DFT results

Formula, Case, Functional, Remark, "Mean ICOHP per F–Ge bond, added F with 1 Ge neighbours [eV]", "Mean BO(F–Ge) by ICOBI, added F bonded to 1 Ge"
"Ge(100)-(2×1), with one OH and one H on each dimer, and every OH on the same side of the row, after replacing 3.1 OH per nm² by F", 1.28 nm² cell, r2SCAN+rVV10, from a provisional projection, -6.80, 0.67